Calculated properties

the splitting of a free (CH2SiH3)2 molecule into neutral SiH3CH2CH2SiH2 and H fragments (parent molecule: 1,4-disilabutane) was studied in CCSD(T)//ωB97X-D3(BJ) (remark: not checked against measurements), where its bond dissociation energy at 0 K equals 3.92 eV.
gaseous IrOF (name: fluorooxoiridium) was studied in r2SCAN-D4//ωB97X-D3(BJ) (remark: not checked against measurements), where its vertical ionization energy equals 10.60 eV, its adiabatic ionization energy equals 10.59 eV, its vertical electron affinity equals 2.07 eV, its adiabatic electron affinity equals 2.42 eV and its anion vertical detachment energy equals 2.51 eV.
Within scalar-relativistic r2SCAN, the Si + Cl system (two neutral atoms in free space) (lowest electronic state found, relative to the separate atoms) (remark: not checked against measurements) is found to have an interaction energy (1.5 Å apart) of 2.554 eV, an interaction energy (1.6 Å apart) of -0.584 eV and an interaction energy (1.8 Å apart) of -3.616 eV.
The H_i–Si_Hf complex in baddeleyite-type HfO2 (charge -1, C1 symmetry, local vibrational mode: the 3rd highest of 6) was studied in r²SCAN (remark: its lab check passed, but had no case like this), where its harmonic wavenumber equals 948 cm-1 and its harmonic wavenumber (³⁰Si in place of ²⁸Si at the defect's Si) equals 945 cm-1.
a single In adatom on Co(0001) (unreacted with the surface) was studied in r2SCAN+rVV10 (remark: this method missed its lab check), where its binding energy against the free atom (positive if bound) equals 3.20 eV.
a free-standing (110) slab of polar orthorhombic (Pca21) ZrO2 with 8 cation layers (polar axis c, at +1.5% biaxial strain, bare) was studied in r2SCAN+rVV10 (remark: not checked against measurements), where its spacing between cation layers 1 and 2 (counted from the surface, mean of both faces) equals 1.276 Å, its spacing between cation layers 2 and 3 (counted from the surface, mean of both faces) equals 2.224 Å, its spacing between cation layers 3 and 4 (counted from the surface, mean of both faces) equals 1.466 Å and its spacing between cation layers 4 and 5 (counted from the surface, mean of both faces) equals 2.127 Å.
a free-standing (-101) film of 3 cation layers cut from monoclinic (P21/c) Hf0.5Zr0.5O2 (Hf and Zr in alternate planes, bare) was studied in r2SCAN+rVV10 (remark: not checked against measurements; the film left that phase as it relaxed, and what it became depends on the search), where its mean bond length of O bound to 2 cations (at the surface) equals 2.00 Å, its mean Bader charge of O bound to 2 cations (at the surface) equals -1.27 e, its mean bond length of O bound to 3 cations (at the surface) equals 2.11 Å and its mean Bader charge of O bound to 3 cations (at the surface) equals -1.29 e.
barium-doped tetragonal HfO2 (space group P42/nmc) with Ba on 3.12% of its cation sites and compensating vacancies on 1.56% of its O sites (clamped to the polar phase's (001) plane at -2% biaxial strain, in its own lowest orientation, one quasi-random Hf31BaO63 cell) was studied in GGA-PBEsol (remark: the same calculation in r2SCAN+rVV10 missed its lab check; the tetragonal cell is distorted, and is tetragonal only on average), where its energy relative to the polar Pca21 film equals 50.4 meV per formula unit.
The point defect Ru_Ti in rutile TiO2 was studied in HSE, where its distance from the Ru atom to its nearest neighbour, O (charge +1) equals 1.92 Å, its displacement of the Ru atom from the lattice site (charge +1) equals 0.00 Å, its distance from the Ru atom to its nearest neighbour, O (charge 0) equals 1.94 Å, its displacement of the Ru atom from the lattice site (charge 0) equals 0.00 Å, its distance from the Ru atom to its nearest neighbour, O (charge -1) equals 2.00 Å and its displacement of the Ru atom from the lattice site (charge -1) equals 0.00 Å.
the transition state of the gas-phase reaction Hf(MeCp)2(CH3)2 + HOSiH2OSiH2OH → Hf(OSiH2OSiH2OH)(MeCp)(CH3)2 + MeCpH (singlet path; second reactant: a molecular model of a pair of neighbouring silanols; surface modeled: silica; MeCpH: 1-methylcyclopentadiene) was studied in ωB97X-D3(BJ) (remark: another of the model's groups binds in the highest saddle, which may lie too low), where its H-C distance (forming bond) equals 1.49 Å and its H-C Mayer bond order (forming bond) equals 0.46.
Within r²SCAN, the point defect V_Si in zircon-type HfSiO4 (net spin 1 μB at charge -3 and 0 μB at charge -4, in a metastable form at charge -4) (remark: one charge is never the lowest (negative U); such energies were too low in their lab check) is found to have a vertical emission energy if radiative (electron capture at charge -3) of 2.25 eV, a vertical photoionization energy (electron release from charge -4) of 4.75 eV, a vertical emission energy if radiative (hole capture at charge -4) of 1.24 eV and a vertical photoionization energy (hole release from charge -3) of 3.75 eV.
Within ωB97X-D3(BJ), gaseous SeBr4⁺ (doublet, rearranged, cation of: selenium tetrabromide) is found to have a shortest Se-Br distance of 2.226 Å.
a Si dangling bond (backed by one Ge, one O and one Si) near the interface of HfO2/SiO2 on Si0.75Ge0.25(001) strained to Si (0.6 Å into the Si0.75Ge0.25 from interface 1, the upper (001) face of Si0.75Ge0.25 against SiO2, total charge 0, reaction: Si-H + HF → Si-F + H2) was studied in r²SCAN (remark: one path at one site in one model; only H's modes are counted; not checked against measurements), where its zero-point correction to the forward barrier (with hydrogen) equals -0.082 eV, its zero-point correction to the forward barrier (with deuterium) equals -0.058 eV, its zero-point correction to the reverse barrier (with hydrogen) equals 0.081 eV, its zero-point correction to the reverse barrier (with deuterium) equals 0.057 eV, its zero-point correction to the reaction energy (with hydrogen) equals -0.163 eV and its zero-point correction to the reaction energy (with deuterium) equals -0.115 eV.
YNiSi3 [Cmmm] (r2SCAN structure, axes a < c < b) was studied in LAK + Boltzmann transport with a constant mean free path (remark: the same calculation in r2SCAN missed its lab check; a component's sign depends on the scattering that is assumed; so anisotropic that a polycrystal's value can lie far from the mean), where its ordinary weak-field Hall coefficient at 295 K (negative if electron-like) (field along a) equals -0.606 ×10⁻¹⁰ m³/C, its ordinary weak-field Hall coefficient at 295 K (negative if electron-like) (field along b) equals 4.84 ×10⁻¹⁰ m³/C, its ordinary weak-field Hall coefficient at 295 K (negative if electron-like) (field along c) equals -3.53 ×10⁻¹⁰ m³/C and its ordinary weak-field Hall coefficient at 295 K (negative if electron-like) (averaged over directions) equals 0.235 ×10⁻¹⁰ m³/C.
The reaction BuSH → SBu* + H* (by S-H scission, opening one of the surface's Si-O bonds; BuSH = butanethiol) on alpha-cristobalite SiO2(101) with a surface Cl concentration of 4.9 atoms nm⁻² (1.63 nm² cell) was studied in ωB97M-V//r2SCAN+rVV10 (remark: not checked against measurements), where its reaction energy (from the separated reactants to the adsorbed products) equals 0.94 eV.
An O atom (bonded to 3 In and 1 Zn at 1.93 to 2.48 Å) in a-InZnO (In:Zn = 1:1) (defect-free, quenched sample 1) was studied in r²SCAN (remark: such values missed their lab check; a learned potential made the glass), where its quadrupole coupling C_Q of ¹⁷O equals -2.05 MHz and its field-gradient asymmetry η equals 0.44.
Within ωB97M-V//ωB97X-D3(BJ), e + InFBr → F + InBr+ + 2e (dissociative ionization, gas phase) (remark: not checked against measurements) is found to have a thermochemical threshold energy at 0 K of 11.98 eV.
H at the Σ17 [001] (530) STGB in Mo (bcc) (interstitial, 1.15 solute atoms per nm²) was studied in r2SCAN + Landauer transport (remark: this method missed its lab check on pure metals' clean boundaries; may not be converged), where its specific resistance added to the clean boundary's equals -0.024 fΩ m², its specific resistance equals 0.837 fΩ m², its mean electron reflection probability equals 50.0 % and its Landauer conductance per area equals 0.5981 ×10¹⁵ S/m².
The reaction PH3(g) → PH2* + H* (dissociative adsorption) at the two atoms of one dimer (bare Si and bare Si) on bare Si0.75Ge0.25(001)-2×1 surface, epitaxially strained to silicon (−1.0%) (2.36 nm² cell) was studied in r2SCAN+rVV10 (remark: not checked against measurements; one random arrangement of the alloy), where its adsorption energy before reaction (negative if bound) equals -1.40 eV and its reaction energy (from the separated reactants to the product) equals -2.32 eV.
Within DD-r2SCAN, the point defect N_i in wurtzite GaN [P63mc] (in its lowest form at each charge) (remark: not checked against measurements) is found to have a relaxation volume (charge +1, Fermi level at the valence band top) of 12.7 Å³, a relaxation volume (charge +1, Fermi level at the conduction band bottom) of 18.7 Å³, a slope of the formation energy with tensile biaxial strain in the (001) plane (charge +1, Fermi level at the valence band top) of -289 meV/%, a slope of the formation energy with tensile strain under uniaxial stress along [100] (charge +1, Fermi level at the valence band top, minimum over orientations) of -121 meV/% and a slope of the formation energy with tensile strain under uniaxial stress along [100] (charge +1, Fermi level at the valence band top, maximum over orientations) of -50 meV/%.
Within r2SCAN+rVV10, Si(nPr)(OMe)3 adsorbed on bare W(110) (coverage 0.67 per nm², intact) (remark: partly dissociated, with a bond stretched by over 18%; at best metastable, as a reacted form is lower in r2SCAN+rVV10) is found to have a deformation energy of the surface of 0.29 eV, a deformation energy of the adsorbate of 4.23 eV, an interaction energy of the deformed adsorbate and surface of -6.91 eV and a nonlocal dispersion term of the adsorption energy of -0.96 eV.
Within transition-state theory on r2SCAN+rVV10, the reaction [C5H9O2]* + Ru(EtCp)2 → EtCp* + [C5H9O2]Ru(EtCp)* (Ru(EtCp)2 = bis(ethylcyclopentadienyl)ruthenium) at a full inhibitor layer of pivalic acid (bound by tBuCOOH → C5H9O2* + ½ H2; 3.8 per nm²) on clean Ru(0001) (1.57 nm² cell, gas at 10 Pa) (remark: not checked against measurements; from a constrained structure, not a true saddle; with estimated vibrations) is found to have a log10 of the prefactor of the reaction from the adsorbed state in s⁻¹ (250 °C) of 12.8 and a log10 of the rate constant of the reaction from the adsorbed state in s⁻¹ (250 °C) of -34.7.
Within PBE0-D3(BJ)/SMD//B3LYP-D4, the HF2⁻-induced splitting of the Si–N bond of the water-solvated silicon nitride cluster Si(NHSiH3)F2-NHSiH3 (3 further explicit waters, etchant at 1 mol/L, associative path) (remark: this method missed its lab check) is found to have a Gibbs energy of the third intermediate relative to the separated reactants (adduct, 25 °C) of -16.8 kJ/mol, a Gibbs energy of the fourth intermediate relative to the separated reactants (adduct, 25 °C) of -20.4 kJ/mol, a Gibbs energy of the fourth transition state relative to the separated reactants (Si-N breaks, 25 °C) of -7.7 kJ/mol and a Gibbs energy of the product complex relative to the separated reactants (25 °C) of -53.4 kJ/mol.
A Cl atom (bonded to Si of the surface) of reacted SiH2Cl2 (split into ClH2Si (on Si) and Cl (on Si)) on clean Si(100)-p(2×2) with buckled dimers (coverage 0.85 per nm²) was studied in PBEsol ΔSCF on r2SCAN+rVV10 geometries (remark: its lab check passed, but had no case like this; other products may be lower), where its core-level Cl 2p3/2 binding energy (from the vacuum level of the adsorbate-free surface, calibrated to one measured line) equals 203.99 eV.
Within rev-vdW-DF2, CoAl(110), Al/Co-terminated: cyclo[CH2CH2CH2CH2CH2]* → cyclo[CH2CH2CH2CH2CH]* + H* is found to have a C-H distance in the transition state (breaking bond) of 1.62 Å, a magnitude of the transition state's imaginary frequency (rigid slab) of 902 cm-1, a net Bader charge on the adsorbate in the transition state of -0.29 e and a zero-point correction to the forward barrier of -0.13 eV.
loss of one H atom from adsorbed CH3CH2CH2CH2 to the surface, forming CH3CH2CH2CH* and H*, on Si-terminated WSi2(112) in the tetragonal phase was studied in r2SCAN+rVV10//rev-vdW-DF2 (remark: the same calculation in rev-vdW-DF2 missed its lab check; the barrier may be too low, as DFT didn't follow the whole path), where its activation barrier from the adsorbed reactant equals 1.57 eV.
the saddle point for the gas-phase RhH(CO)4 + SiH4 → Rh(SiH3)(CO)4 + H2 silylation reaction (singlet path) was studied in ωB97X-D3(BJ), where its H-H distance (forming bond) equals 1.22 Å and its H-H Mayer bond order (forming bond) equals 0.23.
Within r²SCAN, layered hexagonal (held flat) AlN with Ca on 8.33% of the cation sites and Si on 8.33% of the cation sites (clamped to the wurtzite phase's (0001) plane at 0% biaxial strain, one quasi-random Al40Ca4Si4N48 cell) (remark: not checked against measurements) is found to have a lattice constant a of 3.145 Å and a lattice constant c of 4.493 Å.
Within r2SCAN+rVV10, wurtzite-structure GaN with 8.33% of its cation sites occupied by Sc ((0001) film at -3% biaxial strain, one quasi-random Ga44Sc4N48 cell) is found to have an effective coordination number of Ga of 4.0, a mean bond length of Ga of 1.921 Å, an effective coordination number of Sc of 4.0, a mean bond length of Sc of 2.035 Å, an effective coordination number of N of 4.0 and a mean bond length of N of 1.928 Å.
Within HSE, wurtzite GaN with Zn on 25% of the cation sites and Ti on 25% of the cation sites (stress-free, one quasi-random Ga24Zn12Ti12N48 cell, single domain) (remark: not checked against measurements) is found to have a piezoelectric constant e33 of 0.96 C/m², a piezoelectric constant e31 of -0.33 C/m², a piezoelectric constant e15 of -0.17 C/m² and a piezoelectric constant e31,f of a clamped film of -0.71 C/m².
calcium- and oxygen-doped cubic rocksalt Al0.67Sc0.33N (2.08% of cation sites and 2.08% of anion sites, respectively) (stress-free, one quasi-random Al31Sc16CaN47O cell) was studied in r2SCAN+rVV10, where its effective coordination number of N equals 5.7, its mean bond length of N equals 2.098 Å, its effective coordination number of O equals 5.0 and its mean bond length of O equals 2.116 Å.
Within r2SCAN with HSE06 band edges, Bi on Si's site in 3C-SiC [F-43m] (in the growth that favours it most, with chemical potentials relative to the elements of 0 eV for Bi and -0.59 eV for Si) (remark: not converged with the cell's size; not checked against measurements) is found to have a formation energy with Fermi level at valence band top (charge +1) of 3.32 eV and a formation energy with Fermi level in mid gap of 4.44 eV.